| compound | case | theory | remark | result |
|---|---|---|---|---|
| amorphous SiO2 with 4.1 OH per nm² | bis(ethylcyclopentadienyl)ruthenium adsorbed on a full inhibitor layer of phenol (bound by phenol + OH* → C6H5O* + H2O; 4.1 per nm²), less one molecule per cell,, 1.45 nm² cell, gas at 10 Pa | transition-state theory on optB88-vdW//r2SCAN+rVV10 | not checked against measurements; one patch of a glass that a learned potential made; the slab has a lower form; with estimated vibrations | log10 of the fractional coverage of physisorbed or chemisorbed intact molecules in equilibrium with the gas at 250 °C, not counting reactions -4.3 |
| bare W(110) | HfCl4 adsorbed on a full inhibitor layer of (3-aminopropyl)triethoxysilane (bound by APTES → SiC7H18NO2* + C2H5O*; 1.3 per nm²), 1.48 nm² cell, gas at 10 Pa | transition-state theory on optB88-vdW//r2SCAN+rVV10 | not checked against measurements; the adsorbed precursor has a lower state, perhaps behind a barrier; the reference layer relaxed to a lower form; with estimated vibrations | log10 of the fractional coverage of physisorbed or chemisorbed intact molecules in equilibrium with the gas at 250 °C, not counting reactions -7.3 |
| bare Mo(110) | tricarbonyl(cycloheptatriene)molybdenum adsorbed on a full inhibitor layer of acetic acid (bound by AcOH → C2H3O* + O* + ½ H2; 3.9 per nm²), less one molecule per cell,, 1.54 nm² cell, gas at 10 Pa | transition-state theory on rev-vdW-DF2//r2SCAN+rVV10 | not checked against measurements; with estimated vibrations | log10 of the fractional coverage of physisorbed or chemisorbed intact molecules in equilibrium with the gas at 250 °C, not counting reactions -1.9 |
| bare Ru(0001) | H2O adsorbed on a full inhibitor layer of isopropanol (bound by iPrOH → C3H7O* + ½ H2; 3.8 per nm²), 1.57 nm² cell, gas at 10 Pa | transition-state theory on rev-vdW-DF2//r2SCAN+rVV10 | r2SCAN+rVV10 missed its lab check on layers' densities and losses; includes a rearrangement of the surface | log10 of the fractional coverage of physisorbed or chemisorbed intact molecules in equilibrium with the gas at 250 °C, not counting reactions -7.9 |
| bare a-Al2O3 | HfCl4 adsorbed on a full inhibitor layer of aniline (bound by aniline → C6H6N* + H*; 2.7 per nm²), less one molecule per cell,, 1.11 nm² surface unit cell, gas-phase pressure of 10 Pa | transition-state theory on HSE06-D3(BJ)//r2SCAN+rVV10 | not checked against measurements; one patch of a glass that a learned potential made; with estimated vibrations | log10 of the fractional coverage of physisorbed or chemisorbed intact molecules in equilibrium with the gas at 250 °C, not counting reactions 0.0 |
| a-HfO2 with a surface OH coverage of 6.7 per nm² | trimethylindium adsorbed on a full inhibitor layer of butanethiol (bound by BuSH + OH* → C4H9S* + H2O; 3.3 per nm²), less one molecule per cell,, 1.19 nm² surface unit cell, gas-phase pressure of 10 Pa | transition-state theory on r2SCAN+rVV10 | not checked against measurements; one patch of a glass that a learned potential made; with estimated vibrations | log10 of the fractional coverage of physisorbed or chemisorbed intact molecules in equilibrium with the gas at 250 °C, not counting reactions -4.6 |
| H-terminated Si(110) (one H per top-layer Si atom) | Mo(CO)6 adsorbed, 1.25 nm² surface unit cell, gas-phase pressure of 10 Pa | transition-state theory on r2SCAN+rVV10 | not checked against measurements | log10 of the fractional coverage of physisorbed or chemisorbed intact molecules in equilibrium with the gas at 250 °C, not counting reactions -10.1 |
| bare TiN(100) | MoO2Cl2 adsorbed on a full inhibitor layer of isopropanol (bound by iPrOH → C3H7O* + ½ H2; 5.0 per nm²), less one molecule per cell,, 1.78 nm² cell, gas at 10 Pa | transition-state theory on optB88-vdW//r2SCAN+rVV10 | not checked against measurements; it binds more strongly between the inhibitors; with estimated vibrations | log10 of the fractional coverage of physisorbed or chemisorbed intact molecules in equilibrium with the gas at 400 °C, not counting reactions -3.6 |
| bare NiSi(010), in the setting Pnma, whose b is the shortest axis | MoCl5 adsorbed on a full inhibitor layer of (dimethylamino)trimethylsilane (bound by SiMe3(NMe2) → SiC5H14N* + ½ H2; 0.9 per nm²), 1.13 nm² cell, gas at 10 Pa | transition-state theory on optB88-vdW//r2SCAN+rVV10 | not checked against measurements; the slab has a lower form; with estimated vibrations | log10 of the fractional coverage of physisorbed or chemisorbed intact molecules in equilibrium with the gas at 400 °C, not counting reactions 0.0 |
| amorphous WO3 with 4.1 OH/nm² (model of the native oxide on W) | (2,4-dimethylpentadienyl)(ethylcyclopentadienyl)ruthenium adsorbed, 1.46 nm² surface unit cell, gas-phase pressure of 10 Pa | transition-state theory on rev-vdW-DF2//r2SCAN+rVV10 | not checked against measurements; one patch of a glass that a learned potential made | log10 of the fractional coverage of physisorbed or chemisorbed intact molecules in equilibrium with the gas at 250 °C, not counting reactions -6.7 |
| a-Ta2O5 with a surface OH coverage of 4.7 per nm² | tricarbonyl(trimethylenemethane)ruthenium adsorbed on a full inhibitor layer of butylphosphonic acid (bound by BuPO3H2 + OH* → PC4H10O3* + H2O; 4.7 per nm²), less one molecule per cell,, 1.27 nm² surface unit cell, gas-phase pressure of 10 Pa | transition-state theory on rev-vdW-DF2//r2SCAN+rVV10 | not checked against measurements; one patch of a glass that a learned potential made; the reference layer relaxed to a lower form; the slab has a lower form; with estimated vibrations | log10 of the fractional coverage of physisorbed or chemisorbed intact molecules in equilibrium with the gas at 250 °C, not counting reactions -8.9 |
| hydroxylated (0001) surface of wurtzite ZnO with 5.6 bridging OH groups per nm² | bis(ethylcyclopentadienyl)ruthenium adsorbed on a full inhibitor layer of butanethiol (bound by BuSH + OH* → C4H9S* + H2O; 5.5 per nm²), 1.44 nm² surface unit cell, gas-phase pressure of 10 Pa | transition-state theory on optB88-vdW//r2SCAN+rVV10 | not checked against measurements; the polar slab has an unscreened field; with estimated vibrations | log10 of the fractional coverage of physisorbed or chemisorbed intact molecules in equilibrium with the gas at 250 °C, not counting reactions -8.9 |
| bare Cu(111) | tetrakis(dimethylamido)hafnium adsorbed on a full inhibitor layer of isopropanol (bound by iPrOH → C3H7O* + ½ H2; 3.4 per nm²), less one molecule per cell,, 1.48 nm² cell, gas at 10 Pa | transition-state theory on optB88-vdW//r2SCAN+rVV10 | not checked against measurements; with estimated vibrations | log10 of the fractional coverage of physisorbed or chemisorbed intact molecules in equilibrium with the gas at 250 °C, not counting reactions -5.2 |
| native oxide of molybdenum, modeled as amorphous MoO3 with 4.1 OH per nm² | MoO2Cl2 adsorbed on a full inhibitor layer of bis(dimethylamino)dimethylsilane (bound by SiMe2(NMe2)2 + H* → SiC4H12N* + C2H7N; 2.0 per nm²), 1.46 nm² surface unit cell, gas-phase pressure of 10 Pa | transition-state theory on optB88-vdW//r2SCAN+rVV10 | not checked against measurements; one patch of a glass that a learned potential made; with estimated vibrations | log10 of the fractional coverage of physisorbed or chemisorbed intact molecules in equilibrium with the gas at 400 °C, not counting reactions -8.5 |
| bare Pt(111) surface | tricarbonyl(trimethylenemethane)ruthenium adsorbed on a full inhibitor layer of pyridine (bound by pyridine → C5H4N* + ½ H2; 4.2 per nm²), less one molecule per cell,, 1.67 nm² surface unit cell, gas-phase pressure of 10 Pa | transition-state theory on rev-vdW-DF2//r2SCAN+rVV10 | not checked against measurements; it binds more strongly between the inhibitors; with estimated vibrations | log10 of the fractional coverage of physisorbed or chemisorbed intact molecules in equilibrium with the gas at 250 °C, not counting reactions -10.0 |
| native oxide of Co metal (wurtzite CoO(0001) model, 5.7 bridging OH groups per nm²) | MoO2Cl2 adsorbed on a full inhibitor layer of butylphosphonic acid (bound by BuPO3H2 → PC4H10O3* + H*; 2.8 per nm²), 1.40 nm² surface unit cell, gas-phase pressure of 10 Pa | transition-state theory on r2SCAN+rVV10 | not checked against measurements; with estimated vibrations | log10 of the fractional coverage of physisorbed or chemisorbed intact molecules in equilibrium with the gas at 400 °C, not counting reactions -6.3 |